Calculated properties

| Formula | Space group | Case | Method | Remark | Result |
|---|---|---|---|---|---|
| Li2HfF6 (lithium hexafluorohafnate) | #162 | neutral F vacancy defect, 27-atom cell | GW (G0W0 from r2SCAN) | - | calculated widest band gap in the vicinity of the Fermi level 6.014 eV; calculated gap between the highest occupied and lowest unoccupied levels 3.675 eV |
| AlGa7P7As | #8 | neutral P-on-Ga antisite (site 3 of 7), 32-atom cell | PBEsol | - | calculated gap between the highest occupied and lowest unoccupied levels 0.000 eV |
| Zr2Hf2S3Se5 | #1 | neutral S vacancy defect (site 3 of 3), 24-atom cell | PBEsol+SOC | doubtful: the moment doesn't fit the electron count, so bands are partly filled on this k-mesh | M_tot per cell 1.323 μB; maximum local spin moment 0.249 μB; maximum magnitude of the site-projected orbital moment 0.023 μB |
| MnCu2Ga | Fm-3m | (110) surface, 4.1 Å film | BEEF-vdW | - | calculated electronic band gap 0.00 eV |